Computed values

r2SCAN+rVV10 gives K2AuSb (space group Cmcm) a calculated density of 5.02 g cm⁻³ and a cohesive energy Ec of 2.70 eV/atom.

r2SCAN+U gives Ca5Ni2O8 (space group Immm) an atomic volume of 12.9 A^3/atom.

r2SCAN+rVV10 predicts that RbScCl3 (space group Imma) has a calculated density of 2.99 g cm⁻³, an E_compound − E_competing phases of 58 meV per atom, a cohesive energy Ec of 4.07 eV/atom and a density of states at the Fermi energy of 0.42 per eV per atom.

r2SCAN+rVV10 gives copper(II) tetracyanoborate (CuB2C8N8) (space group C2/m) (remark: the magnetic order is undecided) a maximum on-site magnetic moment of 0.75 μB, a magnetic polarization J of 0.04 T and an energy of the lowest non-ferromagnetic order relative to the ferromagnetic state of 0.0 meV per magnetic atom.

HSE06 gives Cs2HgGeF6 (space group Fm-3m) a calculated direct band gap of 5.22 eV.

r²SCAN gives CuMnO3 (space group R3c) a calculated density of 5.85 g cm⁻³, an E_compound − E_competing phases of 93 meV per atom, a cohesive energy Ec of 4.55 eV/atom and a density of states at the Fermi energy of 0.36 per eV per atom.

HSE06 predicts that KAgHgS2 (space group I-4m2) has a calculated VBM–CBM gap of 1.12 eV.

r2SCAN+rVV10 gives Mg3Si4O10(OH)2 (space group P-1) a calculated direct band gap of 6.07 eV.

GGA-PBE gives ReB (space group P-6m2) a calculated density of 15.30 g cm⁻³, a cohesive energy Ec of 7.34 eV/atom and a density of states at the Fermi energy of 0.28 per eV per atom.

r2SCAN+rVV10 gives Cu2MoSe4 (space group P-42m) an atomic volume of 23.7 A^3/atom.

r2SCAN+U predicts that NiScAsO6 (space group P312) (element: Li) has a mean binding energy of lithium in the interstices of 3.08 eV/atom, a V_avg for Li intercalation of 3.08 V, a relative volume change on filling with lithium of 4.7 %, an incorporated Li content x (atoms/f.u.) of 1 and an energy above competing phases after full Li insertion of 131 meV per atom.

r2SCAN+U gives CrVO3 (space group R-3) an E_f of -2.44 eV/atom.